## Ge2 Np1 Pt2 (P2$_1$/c)
DFT-r2SCAN results
largest atomic magnetic moment: 3.76 Bohr magnetons
μ_0M_s: 0.00 T
abs(P(E$_F$)): 0.0 %
ferromagnetic stabilization energy relative to the lowest competing magnetic order: -14 meV per magnetic atom